Simulation summary

When Y3NbPd12 in P4/mmm is calculated with r2SCAN meta-GGA, the permittivity at 633 nm (ε1) is 7.1 and the permittivity at 633 nm (ε2) is 27.
We ran r2SCAN meta-GGA on ZrMn6Al6 in Imm2 and found that its volume is 14.9 Å³/atom.
We ran r2SCAN+U on V6O11F in C2 and found that its electrons per atom (filled shells, V 3d) is 2.9, its band centre from the Fermi level (filled shells, V 3d) is -3.77 eV, its electrons per atom (filled shells, O 2p) is 4.9, its band centre from the Fermi level (filled shells, O 2p) is -4.47 eV, its electrons per atom (filled shells, F 2p) is 5.6 and its band centre from the Fermi level (filled shells, F 2p) is -6.20 eV.
We ran r2SCAN+rVV10 on C12H14N2O2 in P-1 and found that its electron mass (at 13° from c) is 6.0 m_e, its electron mass (at 21° from [01−1]) is 21 m_e and its electron mass (at 7° from the normal to the bc plane) is 49 m_e.
We ran r2SCAN+rVV10 on LaZr4Se8 in R-3m and found that its elastic constant (C11) is 118 GPa, its elastic constant (C12) is 27.7 GPa, its elastic constant (C13) is 30.5 GPa, its elastic constant (C33) is 65.5 GPa, its elastic constant (C44) is 30.4 GPa and its elastic constant (C14) is -14.1 GPa.
We ran r2SCAN meta-GGA on BaGd2Sc2O7 in P42/mnm and found that its electrons per atom (filled shells, Ba 5p) is 5.9, its band centre from the valence band top (filled shells, Ba 5p) is -10.68 eV, its electrons per atom (filled shells, Gd 5d) is 1.2, its band centre from the valence band top (filled shells, Gd 5d) is -2.15 eV, its electrons per atom (filled shells, Gd 4f) is 7.1 and its band centre from the valence band top (filled shells, Gd 4f) is -2.30 eV.
When Yb2Co3Ga9 in Cmcm is calculated with r2SCAN meta-GGA, the mean Bader charge (Yb) is 1.34 e, the mean Bader charge (Co) is -0.54 e and the mean Bader charge (Ga) is -0.12 e.
We ran r2SCAN meta-GGA on CaPt5Si2 in Immm and found that its absorption of a small sphere in water (400 to 700 nm) is 17 μm²/μm³ and its absorption of a small sphere in water (700 to 1350 nm) is 4.9 μm²/μm³.
We ran r2SCAN+rVV10 on Sn3SbTe2 in I4mm and found that its states at the Fermi level per eV per atom of its element (Sn 5s) is 0.12, its states at the Fermi level per eV per atom of its element (Sn 5p) is 0.16, its states at the Fermi level per eV per atom of its element (Sb 5s) is 0.034, its states at the Fermi level per eV per atom of its element (Sb 5p) is 0.54, its states at the Fermi level per eV per atom of its element (Te 5s) is 0.021 and its states at the Fermi level per eV per atom of its element (Te 5p) is 0.23.
When NiPt2 in P21/c is calculated with r2SCAN meta-GGA, the plasma frequency is 4.74 eV, the rms Fermi velocity is 3.82 ×10⁵ m/s, the resistivity times mean free path is 10.2 ×10⁻¹⁶ Ω m², the lowest plasma frequency is 4.30 eV, the highest plasma frequency is 5.04 eV and the resistivity times mean free path along best axis is 9.08 ×10⁻¹⁶ Ω m².
When Sc6RhIn3 in P21/m is calculated with r2SCAN meta-GGA, the net magnetic moment is 0.00 μB/atom.
When antiperovskite Sr3PbO is calculated with r2SCAN+rVV10, the shear modulus is 40.6 GPa, the Young's modulus is 95.2 GPa, the Poisson ratio is 0.17, the density is 5.94 g/cm³, the hydrostatic bulk modulus is 48.7 GPa and the universal anisotropy index is 0.02.
When TaMnFe in Imma is calculated with r2SCAN + spin-orbit coupling, the magnetic anisotropy constant is 2.73 MJ/m³, the magnetic anisotropy energy is 0.35 meV per magnetic atom, the magnetic anisotropy field is 6.4 T, the magnetic hardness parameter is 1.73, the bound on the energy product is 229 kJ/m³ and the spin magnetisation is 1.07 T.
We ran r2SCAN+rVV10 on Na2LaYTe4 in P2/m and found that its energy above hull is 7 meV/atom, its cohesive energy is 4.21 eV/atom, its density is 4.98 g/cm³ and its formation energy with spin-orbit coupling is -1.597 eV/atom.
We ran r2SCAN meta-GGA on Sc6GeTe2Se3 in C2/m and found that its electrons per atom (filled shells, Sc 3d) is 1.9, its band centre from the Fermi level (filled shells, Sc 3d) is -2.91 eV, its electrons per atom (filled shells, Ge 4s) is 1.4, its band centre from the Fermi level (filled shells, Ge 4s) is -8.99 eV, its electrons per atom (filled shells, Ge 4p) is 3.4 and its band centre from the Fermi level (filled shells, Ge 4p) is -2.41 eV.
We ran r2SCAN+rVV10 on Ba4RhPd in C2/c and found that its hydrostatic bulk modulus is 10.5 GPa.